## underdense amorphous InGaZnO4 of density 5.53 g/cm³, O atom (neighbours Ga at 1.86 Å (which has 4 O), Zn at 1.94 Å (4 O), Zn at 2.06 Å (4 O), Zn at 2.09 Å (5 O); 2.32 Å from the defect) at an O vacancy (charge +2; the missing O was bonded to 1 In and 3 Zn; nearest metals Zn at 2.1 Å, In at 2.2 Å, Zn at 2.7 Å, Zn at 2.8 Å and Ga at 3.3 Å), 1 eV line broadening, absolute energy scale set by the measured peak of ZnO
r²SCAN with a full core hole results
remark: not checked against measurements; a learned potential made the glass
O K-edge absorption cross section at the 1st of 2 peaks: 1.25 Mb
O K-edge XAS intensity at the top of peak 2 of 2 (as a cross section): 0.51 Mb